{"compound": "zinc-blende BeTe", "method": "DD-RSH-CAM with spin-orbit coupling", "computed band gap [eV]": 2.6, "experiment": "band gap 2.8 eV (zinc blende, 300 K, indirect, optical reflection)"}
{"compound": "ZnBeTe2", "space_group": "Pmc21", "method": "DFT-HSE06", "computed band gap [eV]": 2.4}
{"compound": "KBaBN2", "space_group": "Cmcm", "method": "DFT-r2SCAN", "density ρ [g/cm^3]": 3.78, "energy above the convex hull of competing phases [meV per atom]": 2, "cohesive energy of the solid [eV atom⁻¹]": 4.70}
{"compound": "actinium osmium silicide (AcOsSi)", "space_group": "P4/nmm", "method": "DFT-r2SCAN", "ΔE_f [eV atom⁻¹]": -0.6}
{"compound": "Ba3ScTe2S3", "space_group": "P6_3/mcm", "method": "r2SCAN+rVV10", "magnetization M [μB per atom]": 0.0}
{"compound": "AlSb, doped with 10^19.3 cm⁻³ Be, grown at 900 °C with anion share 1", "method": "r2SCAN", "log10 of the free hole concentration p in cm⁻³": 19.30, "log10 of the solubility limit in cm⁻³": 20.36, "solute supersaturation Δμ [eV]": -0.547}
{"compound": "GaN: GaN with 1 C, 1 Mg and 1 H added, and 1 Ga and 1 N removed, in charge state −1, structure 73acf5", "method": "DFT-r2SCAN", "E_rel (start = 0) [eV]": -1.77}
{"compound": "O in a 3 µm thick Si layer doped to 4 × 10¹⁴ cm⁻³", "method": "PBE plus HSE06's difference at one k-point, with HSE06 band edges", "E_t − E_v of the first level [eV]": 0.838, "conduction band edge minus last level energy [eV]": 0.317}